DFT results

r2SCAN predicts that monoclinic TaO(AsO4) [C2] has a formation enthalpy of -2.2 eV/atom. Boltzmann equation in PET-MAD, on a structure that the potential relaxed and DFT didn't predicts that Cs4Mg3Br4Cl6 [Cmce] (temperature: 300) has a direction-averaged lattice thermal conductivity at 300 K from the phonon BTE with a machine-learning interatomic potential of 0.36 W m-1 K-1, a phonon thermal conductivity in the direction of highest conductivity at 300 K from Boltzmann transport calculations with an ML potential of 0.46 W m-1 K-1, a lattice thermal conductivity along the least conductive direction at 300 K (BTE, machine-learned potential) of 0.24 W m-1 K-1, a κL,max/κL,min at 300 K (MLIP, BTE) of 1.91, an orientation-averaged phonon thermal conductivity at 300 K excluding phonon-isotope scattering (BTE with MLIP force constants) of 0.36 W m-1 K-1 and an average phonon broadening relative to mode frequency at 300 K from the BTE with a machine-learning force field of 7.61 %. Boltzmann equation in the hybrid HSE06 gives delafossite YCuO2 [R-3m] (temperature: 300) a HSE06-BTE ⟨κl⟩ at 300 K of 27.54 W m-1 K-1, a lowest principal lattice thermal conductivity κ_lat at T = 300 K with the HSE06 hybrid functional of 22.8 W m-1 K-1, a κph anisotropy ratio (max/min, 300 K, HSE06-BTE) of 1.62, a HSE06-BTE average phonon linewidth normalized by frequency at 300 K of 1.55 % and an off-diagonal fraction κOD/κL at 300 K from phonon Boltzmann transport at the HSE06 level of 0.37 %. r2SCAN gives SrNi2Sb4 [I4/mmm] a ρ of 6.09 g cm⁻³, a formation energy with respect to competing phases of 238 meV/atom, a cohesive energy (E_coh) of 3.30 eV/atom and a DOS at EF of 0.48 per eV per atom. r2SCAN predicts that cubic KRuO3 [Pm-3m] (temperature: 300) (remark: without scattering by spins) has a r2SCAN Boltzmann-transport lattice thermal conductivity κl along the best-conducting direction at 300 K of 13.57 W m-1 K-1, an isotopically pure average lattice thermal conductivity at 300 K (r2SCAN, BTE) of 13.82 W m-1 K-1, a κph,a (300 K, r2SCAN BTE) of 13.57 W m-1 K-1, a κph(300 K) parallel to b from the Peierls–Boltzmann equation at the r²SCAN level of 13.57 W m-1 K-1 and a lattice thermal conductivity along [001] at 300 K obtained by solving the BTE with r2SCAN force constants of 13.57 W m-1 K-1. r2SCAN predicts that InHf4S7 [R-3m] has a ρ of 6.47 g cm⁻³, a formation energy with respect to competing phases of 79 meV/atom, a cohesive energy (E_coh) of 5.60 eV/atom and a DOS at EF of 0.32 per eV per atom. HSE06 gives monoclinic MgSn2O5 [Cc] a formation enthalpy of -1.9 eV/atom. HSE06 predicts that AlRhO3 [C2/m] has a computed Eg^dir of 3.41 eV. r2SCAN gives Ni3Cu [Pm-3m] a bulk modulus B0 of 206 GPa. HSE06 gives cubic Na4Al4Ge12Si7 [I-43m] a computed band gap of 0.8 eV. PBEsol predicts that orthorhombic LuScPd4Ag4 [Amm2] has a shear modulus of elasticity of 61 GPa and an E-modulus of 159 GPa. r2SCAN gives triclinic CaTiTa3V2Co2Ru4Sb7 [P1] a formation enthalpy of -0.4 eV/atom.